Calculated properties

Within r2SCAN ΔSCF on r2SCAN+rVV10 geometries, a C atom (in a molecule with no bond to the surface; bonded to 3 H and C; C-C 1.51 Å; one of 3 alike) of intact adsorbed Hf(NEtMe)4 on α-cristobalite SiO2(101) with 4.9 single silanols per nm² (coverage 0.61 per nm²) (remark: its lab check passed, but had no case like this; at best metastable, as a reacted form is lower) is found to have a C 1s core-level binding energy (CLBE, from the surface's pre-adsorption vacuum level, aligned to one measured peak) of 289.87 eV.
An O atom (bonded to 2 In and 2 Zn; 2.82 Å from the defect) at an O vacancy (charge 0; the missing O was bonded to 1 In, 1 Ga and 2 Zn; nearest metals In at 1.7 Å, Zn at 1.9 Å, Zn at 2.1 Å, Ga at 2.6 Å and In at 3.3 Å) in InGaZnO4 in the amorphous phase was studied in r²SCAN (remark: not checked against measurements; a learned potential made the glass; with the core hole its sign may differ), where its O 1s binding energy shift in the initial-state approximation, relative to the O mean in the pristine film equals 0.25 eV and its initial-state O 1s core-level shift (CLS) from the same atom's binding energy in the pristine structure equals 0.22 eV.